When Si on C's site near the interface of nitrided SiO2 on the polar faces of 4H-SiC (3.8 Å into the 4H-SiC from interface 1, the Si face, (0001), of 4H-SiC against nitrided SiO2, at a site bonded to 4 Si) is calculated with TASK (remark: one site in one model; the same calculation in HSE06 missed its lab check), the thermodynamic charge-state transition energy (+1/0) measured from the valence band top of 4H-SiC is 0.07 eV.